According to PBEsol, a neutral vacancy on the Ta sublattice (V_Ta) in TaNiP (#62) (vs. pure elements, 24 atoms/cell) has a defect formation energy of 1.6 eV.

At the r2SCAN+SOC level, a neutral Ti-on-Sb antisite (Ti_Sb) (next to 10 Ti) in Ti10ZnSb5 (#5) (vs. pure elements, 32 atoms/cell) (remark: doubtful: it includes the strain energy of another functional's geometry) shows a defect formation energy of 2.0 eV.

At the r²SCAN level, a neutral vacancy on the Hf sublattice (V_Hf) in HfTi5C3N3 (#99) (vs. pure elements, 48 atoms/cell) shows a defect formation energy of 6.1 eV.

According to r²SCAN, a neutral Bi-on-Ag antisite (Bi_Ag) in Ag4InBi (#216) (vs. pure elements, 24 atoms/cell) has a defect formation energy of 0.6 eV.

According to PBEsol, a neutral Mg-on-Se antisite (Mg_Se) in a sheet of CaMgP2Se6 (vs. pure elements, 30 atoms/cell) has a defect formation energy of 1.7 eV.

According to PBEsol, a neutral vacancy on the Cd sublattice (V_Cd) in CdHg3S2Te2 (#160) (vs. pure elements, 32 atoms/cell) (remark: doubtful) has a defect formation energy of 1.5 eV.

At the SevenNet-l3i5 (machine-learned potential) level, a neutral Na interstitial (Na_i) in NaSrLaBr6 (#143) (vs. pure elements, 27 atoms/cell) shows a defect formation energy of -0.8 eV.

At the r2SCAN+rVV10 level, a neutral vacancy on the F sublattice (v_F) in InMnVF6 (#149) (vs. pure elements, 27 atoms/cell) (remark: doubtful: it includes the strain energy of another functional's geometry) shows a defect formation energy of 4.6 eV.